Within DFT-r2SCAN, BFeY (P4/nmm, No. 129) (remark: doubtful: it includes the strain energy of another functional's geometry) is found to have a formation energy of -0.28 eV per atom.
Within DFT-r2SCAN, I5In4Rb (I4/m, No. 87) is found to have a formation energy of -0.86 eV per atom.
Within DFT-HSE06, ordered Al0.75Ga0.25P0.25As0.5Sb0.25 (P1, No. 1) is found to have a formation energy of -0.50 eV per atom.
Within DFT-HSE06, LaNi4Si2 (I4/mcm, No. 140) (remark: doubtful: it includes the strain energy of another functional's geometry) is found to have a formation energy of -0.58 eV per atom.
ordered HfPtSe1.5Te2.5 (Cm, No. 8) was studied in r2SCAN+rVV10, where its formation energy equals -0.75 eV per atom.
CdBeZnHgTe4 (I-4) was studied in DFT-PBEsol, where its formation energy equals -0.31 eV per atom.
Within DFT-r2SCAN, ordered BaY2Se2.5S0.5 (C2/m, No. 12) is found to have a formation energy of -2.17 eV per atom.
Within DFT-r2SCAN, Mg6RhAg (I4/mmm) is found to have a formation energy of -0.20 eV per atom.
Within vdW-DF2, GeScSe3 (Cmc2_1, No. 36) is found to have a formation energy of -0.94 eV per atom.
Within DFT-r2SCAN, ScAlN2 (Pmc21) (remark: doubtful: it relaxed to a cell whose proportions differ from the given one's by over 8%) is found to have a formation energy of -1.75 eV per atom.
Within DFT (LDA), MgSn5 (P-62m, No. 189) (remark: doubtful: it includes the strain energy of another functional's geometry) is found to have a formation energy of -0.03 eV per atom.
ordered Cd0.2Mg0.4Zn0.4O (C2, No. 5) was studied in SCAN (remark: doubtful: it includes the strain energy of another functional's geometry), where its formation energy equals -2.07 eV per atom.
GaPd9Sn2 (P4/mmm, No. 123) was studied in PET-MAD-S 1.6 (machine-learned potential), where its formation energy equals -0.49 eV per atom.
Within DFT-r2SCAN, Mo2V (P2_1/m, No. 11) is found to have a formation energy of -0.09 eV per atom.
Within DFT (LDA), C4GaTi8 (I4/m, No. 87) (remark: doubtful: it includes the strain energy of another functional's geometry) is found to have a formation energy of -0.75 eV per atom.
Within DFT-r2SCAN, Hf8Sn (I4/mmm, No. 139) (remark: doubtful: it includes the strain energy of another functional's geometry) is found to have a formation energy of -0.10 eV per atom.
IrNi2V3 (C2/m, No. 12) was studied in RPA@r2SCAN, where its formation energy equals -0.32 eV per atom.
ordered LiIn0.5Ga0.5S2 (I-4, No. 82) was studied in SevenNet-0 (machine-learned potential), where its formation energy equals -0.98 eV per atom.
BaSrScTiO6 (F-43m) was studied in OFR2, where its formation energy equals -3.13 eV per atom.
Within DFT-HSE06, Ga2Mg4Sr (Cmmm, No. 65) (remark: doubtful: it includes the strain energy of another functional's geometry) is found to have a formation energy of -0.24 eV per atom.
GaLa3Se4Y2 (Cm, No. 8) was studied in DFT-PBEsol, where its formation energy equals -1.69 eV per atom.
Co2Mo3Rh2Ta (Fmm2, No. 42) was studied in DFT (LDA) (remark: doubtful: it includes the strain energy of another functional's geometry), where its formation energy equals -0.17 eV per atom.
In3S6Sc (P2_1/m, No. 11) was studied in DFT-HSE06, where its formation energy equals -0.96 eV per atom.
Within DFT-PBEsol, Al2Ga3Sb3Se3 (Pmm2, No. 25) is found to have a formation energy of -0.30 eV per atom.
Within DFT-r2SCAN, CoGa6Ni2 (P-3m1, No. 164) is found to have a formation energy of -0.24 eV per atom.
Within PET-MAD-S 1.6 (machine-learned potential), a 2D slab of ordered BiSbSe1.5Te1.5 (P2/m, No. 10) (1 layer) (remark: doubtful: it includes the strain energy of another functional's geometry) is found to have a formation energy of -0.24 eV per atom.
Within WC, GaNi3Y4 (Pmm2, No. 25) (remark: doubtful: it includes the strain energy of another functional's geometry) is found to have a formation energy of -0.47 eV per atom.
Within DFT-PBEsol, ordered CaAgAl1.5Ga1.5 (C2, No. 5) is found to have a formation energy of -0.37 eV per atom.
CaRuB (P4/nmm) was studied in mBEEF (remark: doubtful: it includes the strain energy of another functional's geometry), where its formation energy equals -0.29 eV per atom.
BrClCsHgI (P2_1/m, No. 11) was studied in DFT-r2SCAN, where its formation energy equals -1.25 eV per atom.
Ge3Ir7NiSn (Cm, No. 8) was studied in DFT-PBEsol, where its formation energy equals -0.07 eV per atom.
Ti3In3Al2 (P-62m) was studied in PET-OMat-S (machine-learned potential), where its formation energy equals -0.18 eV per atom.